crystal  case  method  remark  result
amorphous SiO$_2$ with 4.1 × 10¹⁴ F atoms/cm²  etch step (*O)SiF3 + COF2(g) → *OCOF + SiF4(g) (COF2 breaking the last Si-O back bond; once the site has reacted with 2 HF), four-coordinate Si site, Si-F = 1.56/1.57/1.57 Å and Si-O = 1.60 Å in the initial state, 1.60 Å bond dissociates, 1.45 nm² periodic cell  HSE06-D3(BJ)//r2SCAN+rVV10  r2SCAN+rVV10 missed its lab check on barriers; one patch of a glass that a learned potential made; one site of one small amorphous model; the surface is metastable, as it has a lower form  activation barrier (from the adsorbed state) 2.60 eV; transition-state energy (relative to the separated reactants) 2.29 eV; reverse barrier (from the adsorbed products) 2.45 eV
hydroxylated α-Al$_2$O$_3$(0001) surface bearing 15.3 bridging OH per nm²  reaction O-H* + Pt(acac)2 → O-Pt(acac)* + Hacac (first ligand exchange), 1.37 nm² supercell  HSE06-D3(BJ)//r2SCAN+rVV10  r2SCAN+rVV10 missed its lab check on barriers  activation barrier (from the adsorbed state) 2.12 eV; transition-state energy (relative to the separated reactants) 0.42 eV; reverse barrier (from an intermediate) 0.74 eV; overall barrier (largest rise from any state to a later one, desorption included) 2.12 eV
H-terminated Si(100)-(2×1) with one H per dimer atom  reaction Si-H* + SiH2(NEt2)2 → Si-NEt2* + SiH3(NEt2) (ligand's swap with surface hydrogen), 1.18 nm² supercell  rev-vdW-DF2//r2SCAN+rVV10  not checked against measurements; a higher saddle may lie on the way; a lower path may exist; crowded by its periodic images  activation barrier (from the adsorbed state) 1.19 eV; transition-state energy (relative to the separated reactants) 0.51 eV; reverse barrier (from the adsorbed products) 0.98 eV; overall barrier (largest rise from any state to a later one, desorption included) 1.19 eV
β-Si$_3$N$_4$(0001) surface with 6.0 OH groups and 6.0 NH groups per nm²  etch step (*N)2SiF2 + HF(g) + H2O(g) → (*N)SiF3 + *NH + H2O(g) (HF breaking the Si-N back bond, with H2O as the proton's relay; once the site has reacted with 1 HF; the site also has a dative bond to *NH2), 1.50 nm² surface cell  RPBE//r2SCAN+rVV10  r2SCAN+rVV10 missed its lab check on barriers; a lower path may exist; the saddle may be that of another motion; the surface is metastable, as it has a lower form  activation barrier (from the adsorbed state) 1.79 eV; transition-state energy (relative to the separated reactants) 0.91 eV; reverse barrier (from the adsorbed products) 0.99 eV; overall barrier (largest rise from any state to a later one, desorption included) 1.79 eV
otherwise H-terminated Ge(110)  reaction Br* + H* → HBr(g) (recombinative desorption) at two top atoms that face each other across a trough (Ge-Br and Ge-H), 1.36 nm² surface cell  r2SCAN+rVV10  this method missed its lab check on barriers; no saddle was found  activation barrier 2.56 eV; overall barrier (largest rise from any state to a later one, desorption included) 2.56 eV
Si0.5Ge0.5(100)-(2×1), with one H on each dimer atom  etch step H2O2(g) → H2O (near the surface, with no covalent bond to it) + O (on the site's own Ge and its neighbour Si), with the surface's Ge-Si (the named bond) parted (the first reaction of H2O2 near the Ge-Si dimer bond of (*Si)2(*SiH)GeH), near the site: one Si atom starts bonded to H at 1.49, Ge at 2.38, Ge at 2.39, Ge at 2.44 Å, 1.22 nm² cell  rev-vdW-DF2//r2SCAN+rVV10  r2SCAN+rVV10 missed its lab check on barriers; another bond may react more easily; one random arrangement of the alloy  activation barrier (from the adsorbed state) 0.50 eV; transition-state energy (relative to the separated reactants) 0.27 eV; reverse barrier 4.74 eV; overall barrier (largest rise from any state to a later one) 0.50 eV